Sr4As2O [I4/mmm] was studied in r2SCAN meta-GGA, where its rigidity modulus equals 36 GPa and its Young modulus equals 87 GPa. Within r2SCAN meta-GGA, Ni2Zn3Si [Fd-3m] is found to have a total magnetic moment per atom of 0.00 μB/atom. Within r2SCAN meta-GGA, MoTa4C4 [#87] is found to have a crystallographic density Dx of 13.46 g/cm^3, a decomposition energy ΔEd (compound minus competing phases) of -10 meV per atom, an E_coh per atom of 8.17 eV/atom and a N(EF) of 0.24 per eV per atom. Ba(BrO3)2 [C2/c] was studied in r²SCAN+rVV10, where its total magnetic moment per atom equals 0.00 μB/atom. Within r2SCAN meta-GGA, TmMnSi [Pnma] is found to have an atomic volume of 18.3 Å³ per atom. AlBaGe5O2N7 [#1] was studied in r2SCAN meta-GGA, where its crystallographic density Dx equals 4.89 g/cm^3, its decomposition energy ΔEd (compound minus competing phases) equals 52 meV per atom and its E_coh per atom equals 4.91 eV/atom. Within HSE06 hybrid DFT, ordered AlAs0.75P0.25 [#215] is found to have a theoretical electronic band gap of 2.01 eV. Ti2GeN [#194] was studied in r²SCAN+DMFT at 600 K, where its magnetic-ion PDOS normalized to the total DOS at the poorer DMFT gap edge (0 when the gap is absent or determined by a wide band) equals 0.00 %.